Computed values

wurtzite zinc oxide [P63mc], manganese substituting for zinc (MnZn), charge +2, spin 3/2, about Cs symmetry, nucleus: Zn with 4 O at 1.93 to 2.04 Å, 3.33 Å from the atom with the most spin, mean of 2 alike by DD-PBE0 on HSE06 geometries -> quadrupole coupling constant of ⁶⁷Zn 17.9 MHz, N↑ − N↓ in the atom's Voronoi cell 0.008 electrons